otherwise H-saturated Ge(001)(2×1), reaction SiH2Cl2(g) → SiH2Cl* + Cl* (dissociative adsorption; SiH2Cl goes to the Ge atom and Cl to the Si atom) at the two atoms of one dimer (bare Ge and bare Si), 2.56 nm² supercell / transition-state theory on HSE06-D3(BJ)//r2SCAN+rVV10 (remark: r2SCAN+rVV10 missed its lab check on barriers; a barrierless path may exist) / common logarithm of the barrier-crossing frequency per free site, in s⁻¹, from the gas at 1 Torr and 300 °C: 3.8 / common logarithm of the barrier-crossing frequency per free site, in s⁻¹, from the gas at 1 Torr and 400 °C: 3.4 / common logarithm of the barrier-crossing frequency per free site, in s⁻¹, from the gas at 1 Torr and 500 °C: 3.2 / log10 k (s⁻¹) for barrier crossing from the adsorbed state, 300 °C: 10.8 / log10 k (s⁻¹) for barrier crossing from the adsorbed state, 400 °C: 10.9 / log10 k (s⁻¹) for barrier crossing from the adsorbed state, 500 °C: 11.0
4H-SiC(0001) slab whose top-layer Si atoms are each capped with a single H, etch step (*C)3SiH + HCl(g) → (*C)3SiCl + H2(g) (HCl replacing H), cell area 0.98 nm² / transition-state theory on r2SCAN+rVV10 (remark: this method missed its lab check on barriers; on the hexagonally stacked one of this polytype's two terraces) / log10 of the elementary-step rate per free surface site in s⁻¹ from the gas at p = 1 Torr and T = 25 °C: -23.8 / log10 of the elementary-step rate per free surface site in s⁻¹ from the gas at p = 1 Torr and T = 250 °C: -12.3 / log10 of the elementary-step rate per free surface site in s⁻¹ from the gas at p = 1 Torr and T = 600 °C: -6.1 / log₁₀ of the surface reaction rate constant k (s⁻¹) from the adsorbed state at 25 °C: -16.9
clean Si(001)-(2×1) surface, reaction SiH2Cl2(g) → SiHCl2* + H* (dissociative adsorption) at the two atoms of one dimer (bare Si and bare Si), 2.36 nm² supercell / transition-state theory on r2SCAN+rVV10 (remark: this method missed its lab check on barriers) / common logarithm of the barrier-crossing frequency per free site, in s⁻¹, from the gas at 1 Torr and 400 °C: 2.6 / common logarithm of the barrier-crossing frequency per free site, in s⁻¹, from the gas at 1 Torr and 600 °C: 2.4 / common logarithm of the barrier-crossing frequency per free site, in s⁻¹, from the gas at 1 Torr and 800 °C: 2.2 / common logarithm of the barrier-crossing frequency per free site, in s⁻¹, from the gas at 1 Torr and 1000 °C: 2.2 / log10 k (s⁻¹) for barrier crossing from the adsorbed state, 400 °C: 11.0 / log10 k (s⁻¹) for barrier crossing from the adsorbed state, 600 °C: 11.2
OH-terminated α-cristobalite SiO2(101) (4.9 single silanols/nm²), etch step (*O)3Si(OH) + HF(g) → (*O)3SiF + H2O(g) (HF replacing OH, with a neighbouring group of the surface as the proton's relay), 1.63 nm² supercell / transition-state theory on RPBE//r2SCAN+rVV10 (remark: r2SCAN+rVV10 missed its lab check on barriers) / log10 of the gas-surface reaction rate per open site in s⁻¹ at 1 Torr and 25 °C, gas phase as the initial state: -29.1 / log10 of the gas-surface reaction rate per open site in s⁻¹ at 1 Torr and 250 °C, gas phase as the initial state: -16.0 / log10 of the gas-surface reaction rate per open site in s⁻¹ at 1 Torr and 600 °C, gas phase as the initial state: -9.1 / log10 k (k in s⁻¹) at 25 °C, starting from the adsorbed state: -24.7 / log10 k (k in s⁻¹) at 250 °C, starting from the adsorbed state: -9.1 / log10 k (k in s⁻¹) at 600 °C, starting from the adsorbed state: -0.8
β-Si3N4(0001) with 6.0 × 10^14 cm⁻² NH2 and 6.0 × 10^14 cm⁻² NH, etch step (*N)2(*NH)SiF + H2(g) → (*N)2SiHF···*NH2 (H2 adding across the Si-N back bond (to *NH)), 1.50 nm² supercell / transition-state theory on RPBE//r2SCAN+rVV10 (remark: r2SCAN+rVV10 missed its lab check on barriers) / log10 of the gas-surface reaction rate per open site in s⁻¹ at 1 Torr and 25 °C, gas phase as the initial state: -45.5 / log10 of the gas-surface reaction rate per open site in s⁻¹ at 1 Torr and 250 °C, gas phase as the initial state: -24.3 / log10 of the gas-surface reaction rate per open site in s⁻¹ at 1 Torr and 600 °C, gas phase as the initial state: -13.1